Calculations on PdPtAg2Cd4 (P4/mmm) with r2SCAN+rVV10 yield a shear modulus of 31 GPa and a Young's modulus of 87 GPa. Calculations on NaAg2PS4 (I-42m) with HSE yield a computed least direct gap of 1.97 eV. With r2SCAN+rVV10, we obtain for Na2CuAlP2 (Ibam) a net moment of 0.0 μB/atom. Calculations on As2Se2S (P21/m) with r2SCAN+rVV10 yield a computed band gap of 0.6 eV. Experiment gives As2Se2S (amorphous) an optical gap of 1.62 eV (298 K, glass; edge at 15% transmission, 0.178 cm thick (absorption about 8 cm-1), optical transmission). With r²SCAN, we obtain for ZnMn4S5 (Imm2) an energy of formation of -1.1 eV/atom. Calculations on RbTe (P-62m) with HSE yield a computed band gap of 1.2 eV. Calculations on Ba8PdP (C2/m) (no spin) with r²SCAN yield an energy of formation of -0.3 eV/atom. Calculations on LuNiSi3 (Cmmm) with r²SCAN yield a density of 6.76 g/cm³, an energy above competing phases of -21 meV/atom, a cohesive energy of 5.27 eV/atom and a states at Fermi level of 0.23 per eV per atom. Calculations on CsAuTe (Cmcm) with GGA-PBE yield a density of 5.52 g/cm³, an energy above competing phases of 14 meV/atom and a cohesive energy of 2.77 eV/atom. With r²SCAN, we obtain for V4Co4Ge5 (P-43m) a volume of 14 Å³/atom. Calculations on KCoFeO4 (I-4) with r²SCAN yield a largest atomic moment of 3.25 μB, a magnetisation of 0.00 T and a lead of parallel spins over the best other order of -639 meV per magnetic atom. With r²SCAN, we obtain for FeNiB (Fmmm) a bulk modulus of 246 GPa.